1. Be-doped Ge (Fd-3m, 3.4×10²⁰ cm⁻³, 0.781 at.% substitutional Be), ordered neutral dopants, r2SCAN lattice parameters of the pristine host, site symmetry -43m: r2SCAN meta-GGA (remark: not checked against measurements) mean bond distance between the beryllium atom and its first neighbours 2.259 Å, Be offset from the regular lattice position 0.00 Å, average distance from the original host atom to its nearest neighbors before substitution 2.458 Å